Within DFT-PBEsol, ordered Mg0.25Cd0.75Te0.25Se0.75 [R3m] is found to have a volume of 29.2 Å³ per atom.
Within DFT-r2SCAN, a thin (001)-oriented layer of cesium borohydride (CsBH4) (ca. 14 Å thick, in the ordered crystal's own setting) is found to have a calculated smallest direct gap of 5.863 eV.
Cs4Ca4AsPSb2 [I4mm] was studied in DFT-HSE06 (remark: doubtful), where its hole mass (harmonic mean over directions) equals 1.412 m_e.
The (010) surface of Cu2In2Sb [C2/m] (11.5 Å film) was studied in BEEF-vdW, where its calculated band gap equals 0.00 eV.
Within DFT-HSE06, S substituting for N (site 1 of 2) in In4N2PAs [P1] (1 in 8) is found to have a substitution energy of -2.63 eV.
A neutral Ni antisite on the Ir site (NiIr) in Ti3Ir2NiInAl2 [Amm2] (27-atom supercell, elemental reference states) was studied in DFT-HSE06 (remark: doubtful: it includes the strain energy of another functional's geometry), where its formation energy equals 1.83 eV.
The (100) face of BaAg3In [I4mm] (d_slab = 7.5 Å) was studied in r2SCAN+SOC, where its work function equals 3.53 eV.
A Fe-on-Pd substitution (FePd) in Pd3Se8 [R-3] (1 out of 9) was studied in HSE03, where its density of states within about 0.4 eV of the Fermi level equals 0.428 states/eV per atom.
A neutral Ga antisite on the Ru site (GaRu) (14-fold site) in Zr3Ru4Ga [R-3m] (32-atom supercell, elemental reference states) was studied in OFR2 (remark: doubtful: it includes the strain energy of another functional's geometry), where its formation energy equals 0.35 eV.
Within DFT-r2SCAN, Ba9LaAu4Bi2 [C2/m] (pair arrangement: intermediate) (remark: doubtful) is found to have an interaction energy of the pair (negative for attraction) of 0.020 eV.
The (0001) face of Nb2W4Mo3 [P-3m1] (d_slab = 8.2 Å) was studied in WC, where its density of states within about 0.2 eV of the Fermi level equals 0.883 states/eV per atom.
Within rev-vdW-DF2, Sc6Si2GeBr6 [C2/m] is found to have a volume of 24.2 Å³ per atom.
Within PET-OMat-S (machine-learned potential), a neutral As monovacancy (VAs) in Ba4As [I4/m] (25-atom host supercell, Ba-rich regime) is found to have a formation energy of 0.48 eV.
Within DFT-PBEsol, Al3PAs2 [Cmc21] is found to have a bulk modulus of 77 GPa.
A La-on-Sr substitution (LaSr) in SrMg2Pd [Cmcm] (1 out of 8) was studied in r2SCAN+SOC (remark: doubtful: it includes the strain energy of another functional's geometry), where its substitution energy equals -0.25 eV.
Within DFT-PBEsol, Zr6GaBi [Pm-3] is found to have a density of states within about 0.4 eV of the Fermi level of 1.214 states/eV per atom.
Cu2Au2InSb [Imm2] was studied in DFT (LDA), where its density of states within about 0.4 eV of the Fermi level equals 0.290 states/eV per atom.
Within DFT-PBEsol, a neutral Ga monovacancy (VGa) in a sheet of RhGaSe3 (periodic cell with 20 atoms) is found to have a work function of 5.31 eV.
A Hf-on-Zr substitution (HfZr) (site 1 of 2) in ZrPdAs [P63/mmc] (1 out of 16) was studied in MS-B86bl (remark: doubtful: it includes the strain energy of another functional's geometry), where its substitution energy equals 0.53 eV.
The (110) face of MoReS2Te2 [Imm2] (d_slab = 10.0 Å) was studied in vdW-DF-cx, where its ionization energy equals 4.66 eV.
Sn substituting for In (site 2 of 2) in Y12In3Al [P4/mmm] (1 in 6) was studied in r2SCAN+rVV10, where its density of states within about 0.4 eV of the Fermi level equals 1.168 states/eV per atom.
A Pb-on-Sn substitution (PbSn) in Li2HgSnTe4 [I-42m] (1 out of 4) was studied in MACE-MPA-0+D3(BJ) (machine-learned potential), where its substitution energy equals 0.82 eV.
Within MACE-MPA-0 (machine-learned potential), a neutral C interstitial (C_i) in TaPd6Te [P4/mmm] (32-atom supercell, elemental reference states) is found to have a formation energy of 2.31 eV.
The (100) face of Pd3Sn [I4/mmm] (d_slab = 8.1 Å) was studied in SOGGA (remark: doubtful: it includes the strain energy of another functional's geometry), where its surface energy equals 1.68 J/m².
The (010) face of Sc3In2Te6 [C2/m] (d_slab = 12.3 Å) was studied in DFT-r2SCAN, where its calculated band gap equals 0.00 eV.
The (101) face of CaMg5La4 [P4/mmm] (d_slab = 15.4 Å) was studied in DFT-HSE06, where its density of states within about 0.2 eV of the Fermi level equals 0.796 states/eV per atom.
Within DFT-HSE06, Au2InAlTe4 [I-42m] is found to have a formation energy of -0.36 eV per atom.
A Pt-on-Ir substitution (PtIr) in BaIr2Ga9 [P6/mmm] (1 out of 4) was studied in SevenNet-0 (machine-learned potential), where its substitution energy equals -0.22 eV.
A two-dimensional structure of Te2SeO7 was studied in DFT-HSE06, where its ionization energy equals 9.03 eV.
Hf2TiNbSi8 [Pm] was studied in DFT-r2SCAN, where its density of states within about 0.4 eV of the Fermi level equals 0.337 states/eV per atom.
A thin (110)-oriented layer of MgAgBi (roughly 12 Å in thickness, outermost Ag sites occupied by Cu) was studied in DFT-r2SCAN, where its work function equals 4.09 eV.
Within optB88-vdW, a neutral Ru antisite on the Y site (RuY) in Y2RuNi3Ga4 [P-4m2] (30-atom supercell, elemental reference states) (remark: doubtful: it includes the strain energy of another functional's geometry) is found to have a formation energy of 3.80 eV.